First-principles data

PtCo$_3$Fe$_2$ in P-3m1, trigonal, -2.4% uniaxial strain parallel to [0001]
functional: PET-OMat-S (machine-learned potential)
energy relative to the unstrained cell: 7.449 meV/atom
uniaxial stress, positive in tension: -8.566 GPa

ordered Hf$_{0.5}$Zr$_{0.25}$Ti$_{0.25}$N in C2/m, monoclinic, +2% strain along the [100] axis, no transverse cell relaxation
functional: MACE-MPA-0 (machine-learned potential)
energy relative to the unstrained cell: 5.722 meV/atom
uniaxial stress, positive in tension: 7.937 GPa

tin telluride (SnTe) in Pnma, orthorhombic, biaxial ε$_∥$ = +0.8%, (100) plane
functional: r2SCAN+rVV10
energy relative to the unstrained cell: 0.881 meV/atom
mean in-plane stress, positive in tension: 0.552 GPa

Ba$_2$SeH$_2$ in I4/mmm, tetragonal, +0.8% uniaxial strain parallel to [100]
functional: DFT-r2SCAN
energy relative to the unstrained cell: 0.289 meV/atom
uniaxial stress, positive in tension: 0.587 GPa